Compound, Symmetry, Case, Method, Remark, Substitutional energy [eV]
Al12W, "Im-3, no. 204", "point defect Ir_W, 1 in 4", DFT (PBEsol), doubtful, -1.60
BiSrLi, "P4/nmm, no. 129", "point defect Zn_Li, 1 in 8", DFT-LDA, -, 1.55